CaY3Mg8 (space group P3m1, No. 156) | r2SCAN | interband ε2 (3 eV): 8.5 | interband ε2 (5 eV): 4.9
Sc6PtAu5 (space group Immm, No. 71) | r2SCAN | interband ε2 (3 eV): 6.2 | interband ε2 (5 eV): 9.4
YNi4Cu (space group P-6m2, No. 187) | r2SCAN | interband ε2 (0.5 eV): 88 | interband ε2 (0.75 eV): 57 | interband ε2 (1 eV): 45 | interband ε2 (1.25 eV): 40 | interband ε2 (1.5 eV): 30 | interband ε2 (2 eV): 22
Ti3ReRh2 (space group P4/mmm, No. 123) | r2SCAN | interband ε2 (0.5 eV): 42 | interband ε2 (0.75 eV): 32 | interband ε2 (1 eV): 28 | interband ε2 (1.25 eV): 27 | interband ε2 (1.5 eV): 31 | interband ε2 (2 eV): 29